Simulation summary

| Compound | Space group | System | Functional | Unit cell dimension a [Å] | ⟨d⟩ from the doped site to its 6 NNs [Å] | Volumetric strain based on volume per atom [%] |
|---|---|---|---|---|---|---|
| HfTi4N5 | R-3m | O substituting for N (site 2 of 3), 20% O | r2SCAN | 3.027 | 2.257 | 0.336 |